DFT results

Task: estimate the r²SCAN+U result for CaPbV2O8 in Pnnm, #58.
Answer: shear modulus 34 GPa and Young's modulus 87 GPa

Q: What does r²SCAN+rVV10 give for an Ag interstitial defect in Mg29In2Te32 in P-42m, #111 (remark: may include the filling of a band)?
A: The binding energy of one added Ag atom is -0.15 eV.

Task: estimate the DFT-r2SCAN result for La4Y2O9 in C2/m, #12.
Answer: volume 15 Å³ per atom

Q: What does DFT-r2SCAN give for Li2CuN in P-3m1?
A: The shear modulus is 47 GPa and the Young's modulus is 119 GPa.

Q: What does DFT-r2SCAN give for a (100) slab of Ti8Ge16O47Se in P1, #1 (remark: perhaps lowered by a distortion)?
A: The surface energy is 0.7 J/m².

Task: estimate the r²SCAN0 result for Ruddlesden-Popper Sr2ZrO4 in I4/mmm.
Answer: volume 15 Å³ per atom

Task: estimate the DFT-HSE06 result for LiY7Cu16O32 in P1, #1 (remark: the magnetic order is undecided).
Answer: net moment 0.1 μB per atom

Task: estimate the DFT-r2SCAN result for CuBe2BS4 in Pmn21, #31.
Answer: energy of formation -0.8 eV per atom

Task: estimate the a hydrogen-like model (on r²SCAN+rVV10's band mass) result for Zn replacing Ga in chalcopyrite silver gallium disulfide in I-42d, #122 (remark: a hydrogen-like estimate).
Answer: defect's acceptor level, above the valence-band top 0.11 eV and defect's deepest level, from the nearer band edge 0.11 eV

Task: estimate the r²SCAN+U+rVV10 result for NaCuO2 in P21/c.
Answer: energy of formation -1.1 eV per atom

Task: estimate the DFT-HSE06 result for germanium(IV) oxide in Ia-3d, #230.
Answer: theoretical band gap 4.9 eV
In experiments on GeO2 (rutile, P42/mnm), the band gap is 4.68 eV.

Task: estimate the r²SCAN+rVV10 result for divanadium pentoxide in P4/nmm, #129.
Answer: electron self-trapping energy 0.04 eV and depth of the self-trapped electron's level 0.77 eV

Q: What does DFT-HSE06 give for Na3SbO in P-1?
A: The theoretical least direct gap is 1.12 eV.

Task: estimate the DFT-r2SCAN result for Sr2YCu3O7 in Pmmm, #47.
Answer: energy of formation -2.1 eV per atom

Task: estimate the r²SCAN+rVV10 result for a (102) slab of TlAgMg3Te5 in P1, #1.
Answer: surface energy 0.4 J/m²

Q: What does DFT-r2SCAN give for Be2GeO4 in P-1, #2?
A: The shear modulus is 85 GPa and the Young's modulus is 219 GPa.